At the Stillinger-Weber (force field) level, rhombohedral Hg2 Se5 Zn3 (space group R3m) shows a shear modulus (Hill average) of 24.03 GPa, a Young's modulus (Hill average) of 63.67 GPa, an elastic constant C11 of 103.6 GPa, an elastic constant C12 of 47.34 GPa, an elastic constant C13 of 39.24 GPa and an elastic constant C33 of 89.23 GPa. At the PET-OMAD-S+D3(BJ) (machine-learned potential) level, cubic C4 Ga1 Li1 N4 (space group P-43m) shows a shear modulus (Hill average) of 2.06 GPa, a Young's modulus (Hill average) of 6.04 GPa, an elastic constant C11 of 31.37 GPa, an elastic constant C12 of 30.09 GPa, an elastic constant C44 of 4.27 GPa and a Poisson's ratio (Hill average) of 0.467. According to PET-OMat-S (machine-learned potential), MnFe3Co2Pt4 (space group Pmm2) has a shear modulus (Hill average) of 122.9 GPa, a Young's modulus (Hill average) of 314.5 GPa, a Poisson's ratio (Hill average) of 0.279, a longitudinal speed of sound in a polycrystal of 5.248 km/s, a transverse speed of sound in a polycrystal of 2.904 km/s and an elastic Debye temperature of 412.1 K. At the MACE-MPA-0 (machine-learned potential) level, TiCu3 (space group Pm-3m) (on the lattice of TiPd3) shows a shear modulus (Hill average) of 20.49 GPa, a Young's modulus (Hill average) of 55.19 GPa, an elastic constant C11 of 73.59 GPa, an elastic constant C12 of 53.39 GPa, an elastic constant C44 of 32.77 GPa and a Poisson's ratio (Hill average) of 0.347. According to PET-OMat-S (machine-learned potential), orthorhombic Co1 Ta3 (space group Cmcm) has a shear modulus (Hill average) of 38.23 GPa, a Young's modulus (Hill average) of 107.6 GPa, a Poisson's ratio (Hill average) of 0.407, a longitudinal speed of sound in a polycrystal of 3.985 km/s, a transverse speed of sound in a polycrystal of 1.579 km/s and an elastic Debye temperature of 210.1 K. At the MACE-MPA-0 (machine-learned potential) level, monoclinic cadmium pyroniobate (space group C2/m) shows a shear modulus (Hill average) of 15.27 GPa, a Young's modulus (Hill average) of 42.73 GPa, a Poisson's ratio (Hill average) of 0.399, a longitudinal speed of sound in a polycrystal of 4.341 km/s, a transverse speed of sound in a polycrystal of 1.778 km/s and an elastic Debye temperature of 236.2 K. According to MACE-MPA-0 (machine-learned potential), orthorhombic Ag2 Hf1 Se3 (space group Cmc21) has a shear modulus (Hill average) of 8.34 GPa, a Young's modulus (Hill average) of 22.92 GPa, a Poisson's ratio (Hill average) of 0.374, a longitudinal speed of sound in a polycrystal of 2.604 km/s, a transverse speed of sound in a polycrystal of 1.167 km/s and an elastic Debye temperature of 128.3 K. According to PET-MAD-S 1.6+D3(BJ) (machine-learned potential), trigonal Fr3 H1 I2 (space group P-3m1) has a shear modulus (Hill average) of 4.45 GPa, a Young's modulus (Hill average) of 11.24 GPa, an elastic constant C11 of 12.75 GPa, an elastic constant C12 of 5.31 GPa, an elastic constant C13 of 4.93 GPa and an elastic constant C33 of 14.99 GPa. According to DFT (PBEsol), orthorhombic Bi1 Ca2 Cs1 O5 (space group Immm) has a shear modulus (Hill average) of 42.79 GPa, a Young's modulus (Hill average) of 111.5 GPa, a Poisson's ratio (Hill average) of 0.303, a longitudinal speed of sound in a polycrystal of 5.101 km/s, a transverse speed of sound in a polycrystal of 2.713 km/s and an elastic Debye temperature of 358.6 K. At the PET-OMat-S (machine-learned potential) level, rhombohedral Ir3 Zn4 (space group R-3m) shows a shear modulus (Hill average) of 43.91 GPa, a Young's modulus (Hill average) of 120.6 GPa, an elastic constant C11 of 249.1 GPa, an elastic constant C12 of 141.1 GPa, an elastic constant C13 of 104.5 GPa and an elastic constant C33 of 231.9 GPa. According to DFT (PBEsol), tetragonal Mn1 Pd5 Sb1 (space group P4/mmm) has a shear modulus (Hill average) of 61.39 GPa, a Young's modulus (Hill average) of 163.5 GPa, an elastic constant C11 of 217.5 GPa, an elastic constant C12 of 121.5 GPa, an elastic constant C13 of 142.1 GPa and an elastic constant C33 of 214.6 GPa. According to PET-MAD-S 1.6 (machine-learned potential), monoclinic Pb3 Rb2 Te5 (space group C2/m) has a shear modulus (Hill average) of 9.04 GPa, a Young's modulus (Hill average) of 23.47 GPa, a Poisson's ratio (Hill average) of 0.298, a longitudinal speed of sound in a polycrystal of 2.315 km/s, a transverse speed of sound in a polycrystal of 1.242 km/s and an elastic Debye temperature of 120.2 K. According to PET-OMat-S (machine-learned potential), tetragonal Ge2 Hf2 Ru1 (space group P4/mbm) has a shear modulus (Hill average) of 81.39 GPa, a Young's modulus (Hill average) of 207.9 GPa, an elastic constant C11 of 255.1 GPa, an elastic constant C12 of 154.3 GPa, an elastic constant C13 of 95.59 GPa and an elastic constant C33 of 218.4 GPa. At the PET-OMat-S (machine-learned potential) level, Fe10MnCo (space group P-1) shows a shear modulus (Hill average) of 83.17 GPa, a Young's modulus (Hill average) of 211.4 GPa, a Poisson's ratio (Hill average) of 0.271, a longitudinal speed of sound in a polycrystal of 5.683 km/s, a transverse speed of sound in a polycrystal of 3.186 km/s and an elastic Debye temperature of 469.7 K. At the PET-MAD-S 1.6 (machine-learned potential) level, orthorhombic Cd1 Pb1 Se4 Sn2 (space group Imma) shows a shear modulus (Hill average) of 24.04 GPa, a Young's modulus (Hill average) of 62.41 GPa, a highest zone-centre vibration of the computed cell of 148.2 cm⁻¹, an energy relative to the P2/m order of -0.146 meV/atom, a Poisson's ratio (Hill average) of 0.298 and a longitudinal speed of sound in a polycrystal of 3.518 km/s. According to MACE-MPA-0 (machine-learned potential), rhombohedral C8 Ge3 Si3 (space group R3m) has a shear modulus (Hill average) of 113.8 GPa, a Young's modulus (Hill average) of 286.6 GPa, an elastic constant C11 of 356.8 GPa, an elastic constant C12 of 153.3 GPa, an elastic constant C13 of 73.53 GPa and an elastic constant C33 of 474.1 GPa.